DFT results

Formula, Symmetry, Theory, Crystal density [g/cm^3], Average distance from each atom to its closest neighbor [Å], Lattice parameter a [Å], Lattice parameter b [Å], c lattice constant [Å], Average distance from the Br site to its first coordination shell [Å]
Br3ClK2Pd, "Amm2, #38", HSE06, 3.207, 2.653, 4.332, 10.25, 10.73, 2.443